Calculated properties

Crystal; Theory; ε∞; Ionic dielectric constant; Refractive index; Birefringence δ; sub-gap reflectivity R; Electronic polarizability αe [Å³ per formula unit]
spinel Y2MgS4; DFT-r2SCAN; 4.91; 6.87; 2.22; 0.000; 0.143; 23.4